compound & space group & theory & largest component of the Pockels tensor [pm/V] & max. electro-optic FOM (n³r) [pm/V] & maximum n³r/ε with ε along the applied field [pm/V] \\
\hline
MgS & #160 & r2SCAN & 1.30 & 9.67 & 1.47 \\